Calculated properties

| crystal | space group | case | method | remark | result |
|---|---|---|---|---|---|
| InGaZnO4 | P2/m | Mg on Zn's site next to interstitial O, Ga and Zn ordered in rows, charge -2, atom: O with 1 Ga at 1.87 Å, 2 Zn at 1.96 to 2.16 Å, 1 Mg at 2.14 Å and 1 O at 2.39 Å, part of the defect | PBEsol ΔSCF on r2SCAN geometries | such values missed their lab check | ΔE<sub>B</sub>(O 1s) relative to the perfect-crystal O site average -2.01 eV |
| clean Ru(0001) surface | - | H2 adsorbed on a full inhibitor layer of acetylacetone (enol) (bound by Hacac → C5H7O2* + ½ H2; 2.5 per nm²), 10 Pa gas pressure, 1.57 nm² cell | transition-state theory on rev-vdW-DF2//r2SCAN+rVV10 | r2SCAN+rVV10 missed its lab check on layers' densities and losses; the adsorbed molecule has a nearly broken bond | log10 θ<sub>mol</sub>,eq (fractional, non-reactive) at 250 °C -7.5 |
| BF<sub>3</sub> adsorbed on W(110)-(2×1)-O with 0.5 ML O in threefold hollows | - | coverage 0.88 × 10¹⁴ cm⁻², molecular state | rev-vdW-DF2 | - | min. d(F–W), adsorbate F to surface W 2.24 Å |
| the gas-phase reaction Hf(CH3)2Cp2 + SiH(OSiH3)3 → Hf(Si(OSiH3)3)(CH3)Cp2 + CH4 | - | second reactant: a molecular model of a hydride; surface modeled: silica | transition-state theory with Eckart tunneling on ωB97M-V//ωB97X-D3(BJ) | not checked against measurements | decadic logarithm of the reaction rate constant in cm³ per molecule per second at 100 °C in the high-pressure limit -33.7; decadic logarithm of the reaction rate constant in cm³ per molecule per second at 200 °C in the high-pressure limit -30.3; decadic logarithm of the reaction rate constant in cm³ per molecule per second at 300 °C in the high-pressure limit -28.0; decadic logarithm of the reaction rate constant in cm³ per molecule per second at 400 °C in the high-pressure limit -26.4 |
| bare NbN(100) | - | recoil ejection of N from the surface, kick along the outward normal to the N atom, which has 5 N-Nb bonds to the surface and is outermost, 0.78 nm² cell at 0 K | r²SCAN | not checked against measurements | frozen-geometry removal energy E<sub>rem</sub> of neutral N 7.18 eV |
| Si–F bond cleavage in Si(OH)<sub>3</sub>-F by OH⁻ in aqueous solution | - | 3 additional explicit water molecules, 1 M etchant, associative mechanism | ωB97M-V/C-PCM//B3LYP-D4 | this method missed its lab check | Gibbs free energy of the reactant complex relative to the separated reactants at 25 °C -30.5 kJ/mol; Gibbs free energy of the first transition state (Si-O bond formation and 2 H transfers) relative to the separated reactants at 25 °C 16.7 kJ/mol; G<sub>rel</sub> of the intermediate (adduct, 25 °C, separated reactants as reference) -26.4 kJ/mol; ΔG<sub>TS2</sub> relative to the free reactants (Si-F breaking, T = 25 °C) -12.1 kJ/mol; free energy of the product complex with respect to the isolated reactants at 25 °C -46.5 kJ/mol |
| Si(100)-(2×1), with one H on each dimer atom | - | etch step (*Ge)(*Si)(*SiH)SiH + F2(g) → (*Ge)(*SiH)SiHF + *SiF (F2 breaking the Si-Si back bond; Ge in place of one of the site's Si neighbours), 1.18 nm² cell | ωB97M-V//r2SCAN+rVV10 | not checked against measurements | energy of reaction, separated reactants to product -7.07 eV |
| Pca2_1 ZrO<sub>2</sub> (100) slab in vacuum (6 cation layers) | - | polar axis along c, 2 O per surface replaced by 2 F each, per 26 Å² cell | r2SCAN+rVV10 | not checked against measurements; the k-mesh can miss a band edge | ionisation energy (mean of both faces) 9.48 eV; mean electron affinity of the two faces 4.94 eV; calculated electronic band gap (counting any surface states) 4.5 eV |
| the gas-phase dissociation MnOF2⁻ → MnF2 + O⁻ | - | - | ωB97M-V//ωB97X-D3(BJ) | not checked against measurements; the double hybrid and the other functionals disagree | energy of dissociation at 0 K 4.07 eV |
| O vacancy near the o-Hf<sub>0.5</sub>Zr<sub>0.5</sub>O<sub>2</sub>(100)/a-SiO<sub>2</sub> interface | - | a-SiO<sub>2</sub> side, 3.3 Å from interface 2, site with 2 Si nearest neighbors | HSE06 | one site in one model | spin-only total magnetic moment of the supercell, charge state +1 1 μB; shortest Si···Si separation across the vacancy, charge state +1 2.99 Å; maximum Hirshfeld spin moment on a single atom (Si), charge state +1 0.33 μB |
| gaseous MoHF3⁺ | - | doublet, cation of: trifluorohydridomolybdenum | ωB97X-D3(BJ) | - | lowest integrated spin density on a single F atom (Hirshfeld partitioning) 0.03; highest fluorine atomic spin population (Hirshfeld) 0.12 |
| bare CoSi2(111), ending in a Si-Co-Si trilayer | - | surface Si atom (bonded to 3 Co and 2 Si, and to N of the adsorbate; 0.1 Å above the adsorbate-free surface's top heavy atom; one of 2 alike) beside intact adsorbed SiH2(NEt2)2, coverage 0.91 per nm² | r2SCAN ΔSCF on r2SCAN+rVV10 geometries | its lab check passed, but had no case like this; partly dissociated, with a bond stretched by over 18%; at best metastable, as a reacted form is lower | Si 2p3/2 binding energy (referenced to the Fermi level, calibrated to one measured line) 99.47 eV; Si 2p3/2 chemical shift referenced to the substrate's own Si 2p3/2 line 0.09 eV; Si 2p3/2 core-level shift excluding final-state screening, relative to the same line of the substrate 0.06 eV; relaxation contribution to the Si 2p3/2 chemical shift with respect to the substrate peak 0.03 eV |
| RhSi | Pnma | Al at the Rh position | RPBE | not checked against measurements | ΔE<sub>f</sub> relative to the most stable Al site (Rh-rich limit set by E<sub>f</sub> = 0 for a native defect) 4.51 eV; ΔE<sub>f</sub> relative to the most stable Al site (Si-rich limit set by E<sub>f</sub> = 0 for a native defect) 0.00 eV; formation energy relative to the most stable Al site, at the midpoint of the chemical potential range 1.67 eV |
| gaseous WF5(NEt2) | - | name: (diethylamido)pentafluorotungsten | PBE0-D3(BJ)//ωB97X-D3(BJ) | not checked against measurements | ionization energy without geometry relaxation 9.79 eV; vertical electron affinity EA_v 2.08 eV; adiabatic electron affinity 2.44 eV; vertical detachment energy of the anion 2.86 eV |
| MoSi<sub>2</sub> | I4/mmm | C11b phase, pure shear stress on the (001) plane in the [110] direction | PBEsol | the same calculation in r2SCAN missed its lab check | ideal shear strength (first maximum of the true stress) 35.3 GPa |
| wurtzite BeO | - | C at the Be position, orientationally averaged, 1×10²⁰ cm⁻³ defects in the -4 charge state, C displaced on relaxation into an interstitial–vacancy-like pair, without phonon–carrier scattering | r2SCAN + T-matrix and Boltzmann transport | this method missed its lab check on dopants that give free carriers; the defect's scattering is probably a little low | lattice thermal conductivity κ<sub>L</sub> at 200 K 120 W/mK; lattice thermal conductivity κ<sub>L</sub> at 400 K 80.6 W/mK; lattice thermal conductivity κ<sub>L</sub> at 600 K 64.4 W/mK |